First-principles data

According to r²SCAN+rVV10, C10H18N2O3 (P21) has a slope of E_g versus pressure of -42.3 meV/GPa, a calculated band gap volume deformation potential of 0.47 eV, a calculated dE_g^dir/d ln V of 0.55 eV and a bulk modulus B of 11.0 GPa.